Simulation summary

## MgS2 (Pa-3)
DFT (r2SCAN) results
phonon free energy Fph(50 K): 46 meV per atom
phonon free energy Fph(100 K): 45 meV per atom
phonon free energy Fph(200 K): 33 meV per atom
phonon free energy Fph(298 K): 13 meV per atom
phonon free energy Fph(600 K): -91 meV per atom
phonon free energy Fph(1000 K): -287 meV per atom

## Sr4MgFe2O6S2 (P-4m2)
DFT (r2SCAN) results
phonon free energy Fph(50 K): 49 meV per atom
phonon free energy Fph(100 K): 47 meV per atom
phonon free energy Fph(200 K): 35 meV per atom
phonon free energy Fph(298 K): 14 meV per atom
phonon free energy Fph(600 K): -91 meV per atom
phonon free energy Fph(1000 K): -287 meV per atom

## Ca3Si2P4 (P21/c)
DFT (r2SCAN) results
phonon free energy Fph(50 K): 46 meV per atom
phonon free energy Fph(100 K): 44 meV per atom
phonon free energy Fph(200 K): 32 meV per atom
phonon free energy Fph(298 K): 11 meV per atom
phonon free energy Fph(600 K): -95 meV per atom
phonon free energy Fph(1000 K): -294 meV per atom

## YAgSe2 (P-421m)
DFT (r2SCAN) results
phonon free energy Fph(50 K): 21 meV per atom
phonon free energy Fph(100 K): 14 meV per atom
phonon free energy Fph(200 K): -12 meV per atom
phonon free energy Fph(298 K): -51 meV per atom
phonon free energy Fph(600 K): -212 meV per atom
phonon free energy Fph(1000 K): -486 meV per atom

## BaS2F10 (C2/c)
r2SCAN+rVV10 results
phonon free energy Fph(50 K): 57 meV per atom
phonon free energy Fph(100 K): 54 meV per atom
phonon free energy Fph(200 K): 39 meV per atom
phonon free energy Fph(298 K): 16 meV per atom
phonon free energy Fph(600 K): -91 meV per atom
phonon free energy Fph(1000 K): -289 meV per atom

## AgInSnSe4 (Imma)
r2SCAN+rVV10 results
phonon free energy Fph(50 K): 23 meV per atom
phonon free energy Fph(100 K): 17 meV per atom
phonon free energy Fph(200 K): -9 meV per atom
phonon free energy Fph(298 K): -46 meV per atom
phonon free energy Fph(600 K): -202 meV per atom
phonon free energy Fph(1000 K): -470 meV per atom

## Tl2C2O4 (P21/c)
r2SCAN+rVV10 results
phonon free energy Fph(50 K): 89 meV per atom
phonon free energy Fph(100 K): 84 meV per atom
phonon free energy Fph(200 K): 66 meV per atom
phonon free energy Fph(298 K): 40 meV per atom
phonon free energy Fph(600 K): -70 meV per atom
phonon free energy Fph(1000 K): -266 meV per atom

## EuI2 (P21/c)
r2SCAN+rVV10 results
phonon free energy Fph(50 K): 11 meV per atom
phonon free energy Fph(100 K): 0.0 meV per atom
phonon free energy Fph(200 K): -37 meV per atom
phonon free energy Fph(298 K): -87 meV per atom
phonon free energy Fph(600 K): -284 meV per atom
phonon free energy Fph(1000 K): -605 meV per atom

## Tl6SBr4 (P4/mnc)
r2SCAN+rVV10 results
phonon free energy Fph(50 K): 9 meV per atom
phonon free energy Fph(100 K): -3 meV per atom
phonon free energy Fph(200 K): -45 meV per atom
phonon free energy Fph(298 K): -98 meV per atom
phonon free energy Fph(600 K): -307 meV per atom
phonon free energy Fph(1000 K): -643 meV per atom

## Y3Mg2VS8 (R-3m)
DFT (r2SCAN) results
phonon free energy Fph(50 K): 39 meV per atom
phonon free energy Fph(100 K): 36 meV per atom
phonon free energy Fph(200 K): 22 meV per atom
phonon free energy Fph(298 K): -3 meV per atom
phonon free energy Fph(600 K): -120 meV per atom
phonon free energy Fph(1000 K): -334 meV per atom

## BaRuCl6 (C2/c)
r2SCAN+rVV10 results
phonon free energy Fph(50 K): 31 meV per atom
phonon free energy Fph(100 K): 26 meV per atom
phonon free energy Fph(200 K): 5 meV per atom
phonon free energy Fph(298 K): -26 meV per atom
phonon free energy Fph(600 K): -166 meV per atom
phonon free energy Fph(1000 K): -410 meV per atom

## Ca2Rh5B4 (Fmmm)
DFT (r2SCAN) results
phonon free energy Fph(50 K): 53 meV per atom
phonon free energy Fph(100 K): 51 meV per atom
phonon free energy Fph(200 K): 40 meV per atom
phonon free energy Fph(298 K): 19 meV per atom
phonon free energy Fph(600 K): -82 meV per atom
phonon free energy Fph(1000 K): -272 meV per atom

## MgSO4 (Cmcm)
DFT (r2SCAN) results
phonon free energy Fph(50 K): 98 meV per atom
phonon free energy Fph(100 K): 97 meV per atom
phonon free energy Fph(200 K): 91 meV per atom
phonon free energy Fph(298 K): 79 meV per atom
phonon free energy Fph(600 K): 11 meV per atom
phonon free energy Fph(1000 K): -128 meV per atom

## BaVAs2O8 (P21/c)
r2SCAN+U results
phonon free energy Fph(50 K): 73 meV per atom
phonon free energy Fph(100 K): 70 meV per atom
phonon free energy Fph(200 K): 59 meV per atom
phonon free energy Fph(298 K): 41 meV per atom
phonon free energy Fph(600 K): -50 meV per atom
phonon free energy Fph(1000 K): -225 meV per atom

## C7H5N (Pc)
r2SCAN+rVV10 results
phonon free energy Fph(50 K): 206 meV per atom
phonon free energy Fph(100 K): 205 meV per atom
phonon free energy Fph(200 K): 199 meV per atom
phonon free energy Fph(298 K): 190 meV per atom
phonon free energy Fph(600 K): 142 meV per atom
phonon free energy Fph(1000 K): 41 meV per atom

## Sn(SCN)F (Pnma)
r2SCAN+rVV10 results
phonon free energy Fph(50 K): 68 meV per atom
phonon free energy Fph(100 K): 63 meV per atom
phonon free energy Fph(200 K): 45 meV per atom
phonon free energy Fph(298 K): 18 meV per atom
phonon free energy Fph(600 K): -101 meV per atom
phonon free energy Fph(1000 K): -314 meV per atom

## KPrPdO3 (C2/m)
DFT (r2SCAN) results
phonon free energy Fph(50 K): 49 meV per atom
phonon free energy Fph(100 K): 47 meV per atom
phonon free energy Fph(200 K): 33 meV per atom
phonon free energy Fph(298 K): 11 meV per atom
phonon free energy Fph(600 K): -97 meV per atom
phonon free energy Fph(1000 K): -297 meV per atom

## SrPdF5 (C2/c)
DFT (r2SCAN) results
phonon free energy Fph(50 K): 45 meV per atom
phonon free energy Fph(100 K): 41 meV per atom
phonon free energy Fph(200 K): 25 meV per atom
phonon free energy Fph(298 K): 0.0 meV per atom
phonon free energy Fph(600 K): -118 meV per atom
phonon free energy Fph(1000 K): -333 meV per atom

## Na2BeSe2 (Ibam)
DFT (r2SCAN) results
phonon free energy Fph(50 K): 36 meV per atom
phonon free energy Fph(100 K): 32 meV per atom
phonon free energy Fph(200 K): 13 meV per atom
phonon free energy Fph(298 K): -16 meV per atom
phonon free energy Fph(600 K): -147 meV per atom
phonon free energy Fph(1000 K): -379 meV per atom

## CdSbP (C2)
r2SCAN+rVV10 results
phonon free energy Fph(50 K): 29 meV per atom
phonon free energy Fph(100 K): 23 meV per atom
phonon free energy Fph(200 K): -1 meV per atom
phonon free energy Fph(298 K): -36 meV per atom
phonon free energy Fph(600 K): -186 meV per atom
phonon free energy Fph(1000 K): -443 meV per atom

## pyrite-type MnTe2 (Pa-3)
r2SCAN+rVV10 results
phonon free energy Fph(50 K): 20 meV per atom
phonon free energy Fph(100 K): 13 meV per atom
phonon free energy Fph(200 K): -14 meV per atom
phonon free energy Fph(298 K): -53 meV per atom
phonon free energy Fph(600 K): -217 meV per atom
phonon free energy Fph(1000 K): -494 meV per atom

## Au2Se (P4/nmm)
r2SCAN+rVV10 results
phonon free energy Fph(50 K): 17 meV per atom
phonon free energy Fph(100 K): 8 meV per atom
phonon free energy Fph(200 K): -25 meV per atom
phonon free energy Fph(298 K): -70 meV per atom
phonon free energy Fph(600 K): -251 meV per atom
phonon free energy Fph(1000 K): -551 meV per atom

## Ba2SmMoO6 (P-1)
r2SCAN+U results
phonon free energy Fph(50 K): 50 meV per atom
phonon free energy Fph(100 K): 47 meV per atom
phonon free energy Fph(200 K): 32 meV per atom
phonon free energy Fph(298 K): 8 meV per atom
phonon free energy Fph(600 K): -103 meV per atom
phonon free energy Fph(1000 K): -308 meV per atom

## Ni7PtSi8 (P-1)
DFT (r2SCAN) results
phonon free energy Fph(50 K): 47 meV per atom
phonon free energy Fph(100 K): 45 meV per atom
phonon free energy Fph(200 K): 34 meV per atom
phonon free energy Fph(298 K): 14 meV per atom
phonon free energy Fph(600 K): -88 meV per atom
phonon free energy Fph(1000 K): -282 meV per atom